Mn3Pt (space group P63/mmc, #194) | r2SCAN | fraction of incident solar radiation absorbed by a flat surface 44 % | luminous transmittance in daylight (10 nm film) 20 % | Q_LSP (−ε′/ε″) at 633 nm 0.00 | reflectance (633 nm) 54 % | average interband ε_2 from 800 to 2500 nm 30.4 | average C_abs/V of a small sphere in water (λ = 700–1350 nm) 5.0 μm² per μm³
TmIr3Ge7 (space group R-3c, #167), wavelength: 920, thickness: 10 | r2SCAN | fraction of incident solar radiation absorbed by a flat surface 49 % | luminous transmittance in daylight (10 nm film) 19 % | spectral bandwidth of optical hyperbolicity 0.00 eV | polarization-dependent reflectance difference (920 nm) 1 points | average C_abs/V of a small sphere in water (λ = 400–700 nm) 7.3 μm² per μm³ | average C_abs/V of a small sphere in water (λ = 700–1350 nm) 2.34 μm² per μm³
Ti5Ir (space group Cmmm, #65) | r2SCAN+D4 | fraction of incident solar radiation absorbed by a flat surface 41 %
MnGe2Te4 (space group R-3m) | r2SCAN | fraction of incident solar radiation absorbed by a flat surface 54 % | luminous transmittance in daylight (200 nm film) 0.00 % | Q_LSP (−ε′/ε″) at 555 nm 0.00 | reflectance (555 nm) 43 %
Nb2Mn3Al (space group P63/mmc, #194) | r2SCAN+rVV10 | fraction of incident solar radiation absorbed by a flat surface 40 % | luminous transmittance in daylight (10 nm film) 18 % | Q_LSP (−ε′/ε″) at 633 nm 0.02 | reflectance (633 nm) 60 %
bismuth ruthenium oxide (Bi2Ru2O7) (space group Fd-3m, #227) | r2SCAN | fraction of incident solar radiation absorbed by a flat surface 67 % | luminous transmittance in daylight (10 nm film) 68 % | Q_LSP (−ε′/ε″) at 633 nm 0.00 | reflectance (633 nm) 15 % | average interband ε_2 from 800 to 2500 nm 16.9 | average C_abs/V of a small sphere in water (λ = 700–1350 nm) 14.11 μm² per μm³
trichromium silicide (Cr3Si) (space group Pm-3n, #223) | r2SCAN | fraction of incident solar radiation absorbed by a flat surface 38 % | luminous transmittance in daylight (10 nm film) 12 % | Q_LSP (−ε′/ε″) at 633 nm 0.00 | reflectance (633 nm) 62 %
LaFeSi (space group P4/nmm, #129) | r2SCAN | fraction of incident solar radiation absorbed by a flat surface 49 % | luminous transmittance in daylight (10 nm film) 32 % | Q_LSP (−ε′/ε″) at 633 nm 0.00 | reflectance (633 nm) 45 %
antiperovskite Mn3RhN (space group Pm-3m, #221) | r2SCAN | fraction of incident solar radiation absorbed by a flat surface 43 % | luminous transmittance in daylight (10 nm film) 24 % | Q_LSP (−ε′/ε″) at 633 nm 0.00 | reflectance (633 nm) 52 % | average interband ε_2 from 800 to 2500 nm 35.1 | average C_abs/V of a small sphere in water (λ = 700–1350 nm) 5.3 μm² per μm³
disilver sulfide (Ag2S) (space group P212121, #19), wavelength: 633, thickness: 10 | r2SCAN | fraction of incident solar radiation absorbed by a flat surface 67 % | luminous transmittance in daylight (10 nm film) 44 % | spectral bandwidth of optical hyperbolicity 0.00 eV | polarization-dependent reflectance difference (633 nm) 3 points
cubic tantalum(III) nitride | r2SCAN | fraction of incident solar radiation absorbed by a flat surface 7 % | luminous transmittance in daylight (10 nm film) 27 % | Q_LSP (−ε′/ε″) at 633 nm 4.88 | reflectance (633 nm) 93 % | polarization-dependent reflectance difference (633 nm) 0 points | average interband ε_2 from 800 to 2500 nm 14.9
GeSb4S4 (space group P-3m1, #164) | r2SCAN+D4 | fraction of incident solar radiation absorbed by a flat surface 51 % | Q_LSP (−ε′/ε″) at 633 nm 0.00 | reflectance (633 nm) 52 % | polarization-dependent reflectance difference (633 nm) 14 points
CaCuP (space group P63/mmc, #194), wavelength: 827, thickness: 10 | r2SCAN | fraction of incident solar radiation absorbed by a flat surface 60 % | luminous transmittance in daylight (10 nm film) 22 % | spectral bandwidth of optical hyperbolicity 0.00 eV | polarization-dependent reflectance difference (827 nm) 3 points
TlTcO3 (space group Pm-3m, #221) | r2SCAN | fraction of incident solar radiation absorbed by a flat surface 53 % | luminous transmittance in daylight (10 nm film) 65 % | Q_LSP (−ε′/ε″) at 633 nm 0.66 | reflectance (633 nm) 51 % | a* − b* 3.2
Mn6RhPt (space group P4/mmm, #123) | r2SCAN | fraction of incident solar radiation absorbed by a flat surface 42 % | luminous transmittance in daylight (10 nm film) 16 % | Q_LSP (−ε′/ε″) at 633 nm 0.04 | reflectance (633 nm) 61 % | average interband ε_2 from 800 to 2500 nm 25.4 | average C_abs/V of a small sphere in water (λ = 700–1350 nm) 2.9 μm² per μm³
Cr3RhN (space group Pm-3m, #221) | r2SCAN | fraction of incident solar radiation absorbed by a flat surface 41 % | luminous transmittance in daylight (10 nm film) 21 % | Q_LSP (−ε′/ε″) at 633 nm 0.10 | reflectance (633 nm) 59 % | a* − b* -2.5
Fe2CrAl (space group Fm-3m) | r2SCAN | fraction of incident solar radiation absorbed by a flat surface 40 % | luminous transmittance in daylight (10 nm film) 19 % | Q_LSP (−ε′/ε″) at 532 nm 0.00 | reflectance (532 nm) 54 %
ScCoSn (space group Pnma, #62) | r2SCAN | fraction of incident solar radiation absorbed by a flat surface 50 % | luminous transmittance in daylight (10 nm film) 29 % | Q_LSP (−ε′/ε″) at 633 nm 0.00 | reflectance (633 nm) 46 % | average interband ε_2 from 800 to 2500 nm 30.6 | average C_abs/V of a small sphere in water (λ = 700–1350 nm) 5.6 μm² per μm³
NbRuB (space group Pmma, #51) | r2SCAN | fraction of incident solar radiation absorbed by a flat surface 43 % | luminous transmittance in daylight (10 nm film) 13 % | Q_LSP (−ε′/ε″) at 633 nm 0.00 | reflectance (633 nm) 58 % | polarization-dependent reflectance difference (633 nm) 5 points | average interband ε_2 from 800 to 2500 nm 27.6
TiSCl (space group Pmmn, #59) | r2SCAN+D4 | fraction of incident solar radiation absorbed by a flat surface 68 %